Simulation summary

| crystal | case | theory | remark | result |
|---|---|---|---|---|
| pristine W(110) | tris(cyclopentadienyl)lanthanum adsorbed on a full inhibitor layer of butanethiol (bound by BuSH → C4H9S* + ½ H2; 6.1 per nm²), supercell area of 1.48 nm² | transition-state theory on optB88-vdW//r²SCAN+rVV10 | not checked against measurements; with estimated vibrations | Arrhenius activation energy of molecular desorption at 250 °C 0.70 eV; log10(k_des/s⁻¹) for molecular desorption at 150 °C 9.2; log10(k_des/s⁻¹) for molecular desorption at 250 °C 10.8; log10(k_des/s⁻¹) for molecular desorption at 350 °C 11.9 |
| amorphous SiO2 slab terminated by 4.1 F per nm² | reaction RuCp2 → Ru(C5H5)* + C5H5* (opening one of the surface's Si-O bonds; RuCp2 = bis(cyclopentadienyl)ruthenium), supercell area of 1.45 nm² | r²SCAN+rVV10 | one patch of a glass that a learned potential made; the slab has a lower form | newly formed Ru-O bond length in the product 2.02 Å; newly formed C-Si bond length in the product 1.86 Å |
| amorphous WO3 with 4.1 OH per nm² (a model of tungsten's native oxide), carrying the product of O-H* + Ru(EtCp)(dmpd) → O-Ru(EtCp)* + Hdmpd | reaction Ru(EtCp)* + H2 → RuH* + EtCpH, supercell area of 1.46 nm² | r²SCAN+rVV10 | a structure isn't fully relaxed; one patch of a glass that a learned potential made; the precursor's own reaction is doubtful | newly formed Ru-H bond length in the product 1.55 Å |
| pristine Cu(100) | MoCl5 adsorbed, supercell area of 1.01 nm² | transition-state theory on optB88-vdW//r²SCAN+rVV10 | not checked against measurements | Arrhenius activation energy of molecular desorption at 250 °C 3.14 eV; log10(k_des/s⁻¹) for molecular desorption at 150 °C -19.9; log10(k_des/s⁻¹) for molecular desorption at 250 °C -12.7; log10(k_des/s⁻¹) for molecular desorption at 350 °C -7.9; log10(k_des/s⁻¹) for molecular desorption at 450 °C -4.4 |
| OH-covered m-HfO2(-111) (terminal hydroxyls: 2.3 nm⁻², bridging hydroxyls: 2.3 nm⁻²) | reaction Mo(CO)6 → Mo(CO)5* + CO, supercell area 1.31 nm², p_gas = 10 Pa | transition-state theory on HSE06-D3(BJ)//r²SCAN+rVV10 | not checked against measurements; with estimated vibrations | Arrhenius activation energy of the gaseous product's desorption step, 250 °C 0.57 eV; common logarithm of k_des in s⁻¹ for the volatile product at 250 °C 10.3 |
| amorphous Al2O3 surface with an OH density of 7.2 nm⁻² | reaction [C6H5O3P]H* + MoCl5 → [C6H5O3P]MoCl4* + HCl at a full inhibitor layer of phenylphosphonic acid (bound by PhPO3H2 + OH* → PC6H6O3* + H2O; 3.6 per nm²), supercell area 1.11 nm², p_gas = 10 Pa | transition-state theory on rev-vdW-DF2//r²SCAN+rVV10 | not checked against measurements; one patch of a glass that a learned potential made; the slab has a lower form; with estimated vibrations | Ea(from adsorbed state, 400 °C) in the Arrhenius rate law 2.10 eV; log10 of the first-order rate constant for reaction of the adsorbed species, in s⁻¹, at 400 °C -5.4; log10 of the reactive uptake coefficient at 400 °C -16.8 |
| bare TiN(100) | reaction [C6H6N]* + Ru(cymene)(chd) → [C6H6N]Ru(cymene)* + chd (Ru(cymene)(chd) = (1,3-cyclohexadiene)(p-cymene)ruthenium) at a full inhibitor layer of aniline (bound by aniline → C6H6N* + ½ H2; 4.5 per nm²), less one molecule per cell,, 1.78 nm² cell | rev-vdW-DF2//r²SCAN+rVV10 | not checked against measurements | overall energy change of reaction from isolated reactants to isolated products 2.04 eV |
| clean (001) surface of C54-type TiSi2 | reaction MoO2Cl2 → MoOCl2* + O* at a full inhibitor layer of ethanol (bound by EtOH → C2H5O* + H*; 5.1 per nm²), supercell area 1.57 nm², p_gas = 10 Pa | transition-state theory on rev-vdW-DF2//r²SCAN+rVV10 | not checked against measurements; from a constrained structure, not a true saddle; the inhibitors move aside, over an unknown barrier; the slab has a lower form; the top may be a constrained point on the way into the layer; with estimated vibrations | Ea(from adsorbed state, 400 °C) in the Arrhenius rate law 0.46 eV; log10 of the first-order rate constant for reaction of the adsorbed species, in s⁻¹, at 400 °C 7.3; log kb (base 10, backward reaction, s⁻¹) at 400 °C 0.9; log10 of the site-normalised forward rate (s⁻¹) at 400 °C, reverse step neglected -2.0 |
| pristine Ru(0001) | reaction C4H11O3Si* + H2 → Si(nBu)(OH)3 + H* at a full inhibitor layer of butyltrihydroxysilane (bound by Si(nBu)(OH)3 → SiC4H11O3* + ½ H2; 5.1 per nm²), supercell area 1.57 nm², p_gas = 10 Pa | transition-state theory on rev-vdW-DF2//r²SCAN+rVV10 | r2SCAN+rVV10 missed its lab check on layers' densities and losses; other bonds change too | log kb (base 10, backward reaction, s⁻¹) at 250 °C 12.0; Arrhenius activation energy of the gaseous product's desorption step, 250 °C 1.08 eV; common logarithm of k_des in s⁻¹ for the volatile product at 250 °C 12.7 |
| wurtzite CoO(0001) with 5.7 bridging OH per nm² (a model of native cobalt oxide) | reaction O-[C6H11]* + MoO2Cl2 → O-MoOCl2(O[C6H11])* at a full inhibitor layer of 3-hexyne (bound by hexyne + H* → C6H11*; 2.8 per nm²), supercell area 1.40 nm², p_gas = 10 Pa | transition-state theory on optB88-vdW//r²SCAN+rVV10 | not checked against measurements; an unconfirmed saddle; its electronic state is in doubt; the product can fall back, so it assumes a further step that takes 1 s; this method nearly closes the oxide's gap; with estimated vibrations | log10 of the net turnover frequency in s⁻¹ at 250 °C, neglecting competing reactions -10.4; log10 of the net turnover frequency in s⁻¹ at 400 °C, neglecting competing reactions -11.0; log10 of the net turnover frequency in s⁻¹ at 550 °C, neglecting competing reactions -11.3 |
| model native oxide of Mo: a-MoO3, 4.1 OH nm⁻² | reaction C6H6N* + H2 → aniline + H* at a full inhibitor layer of aniline (bound by aniline + OH* → C6H6N* + H2O; 2.7 per nm²), supercell area 1.46 nm², p_gas = 10 Pa | transition-state theory on rev-vdW-DF2//r²SCAN+rVV10 | r2SCAN+rVV10 missed its lab check on layers' densities and losses; a lower path may exist; a structure isn't fully relaxed; one patch of a glass that a learned potential made | Ea(from adsorbed state, 250 °C) in the Arrhenius rate law 1.82 eV; log10 of the first-order rate constant for reaction of the adsorbed species, in s⁻¹, at 250 °C -7.8; log kb (base 10, backward reaction, s⁻¹) at 250 °C 2.0; log10 of the reactive uptake coefficient at 250 °C -20.1 |
| pristine Co(0001) | reaction [C4H9O3P]H* + MoO2Cl2 → [C4H9O3P]MoOCl2(OH)* at a full inhibitor layer of butylphosphonic acid (bound by BuPO3H2 → PC4H10O3* + ½ H2; 5.4 per nm²), less one molecule per cell,, supercell area of 1.47 nm² | optB88-vdW//r²SCAN+rVV10 | not checked against measurements | energy of the adsorbed products relative to the separated reactants -1.15 eV |